cubic AuRb [#221] was studied in r²SCAN+rVV10, where its hole effective mass in the heaviest direction equals 0.17 m_0, its splitting between the top two valence bands at the VBM equals 2.54 eV, its closest approach in energy of the next band to the lowest conduction band in the vicinity of the CBM equals 4.40 eV and its smallest energy separation to the next band among states near the valence band maximum equals 2.44 eV. Within hybrid DFT (HSE06), Ra2BiNbO6 [I4/m] is found to have a calculated direct band gap of 3.37 eV. tetragonal Au2Li [#139] was studied in DFT (r2SCAN), where its crystal density equals 13.86 g cm⁻³, its energy relative to the most stable decomposition products equals 46 meV per atom, its crystal binding energy relative to isolated atoms equals 3.19 eV/atom and its DOS(E_F) equals 0.22 per eV per atom. rhombohedral B2Bi2O8Th [#166] was studied in hybrid DFT (HSE06), where its calculated energy band gap equals 4.44 eV. monoclinic GaTe (gap: HSE06, wavelength: 589, thickness: 500) was studied in r²SCAN+rVV10 with independent particles and HSE06's gap, at long wavelengths, where its n(0) (IPA) equals 2.99 and its static birefringence Δn (IPA) equals 0.073. tetragonal RbC2H [#129] was studied in r²SCAN+rVV10, where its average volume per atom equals 21.1 A^3/atom. Within hybrid DFT (HSE06), monoclinic Li2S3Ti [#15] is found to have a calculated energy band gap of 1.17 eV. hexagonal IrLi3Pd2 [#187] was studied in DFT (r2SCAN), where its formation energy per atom equals -0.35 eV/atom.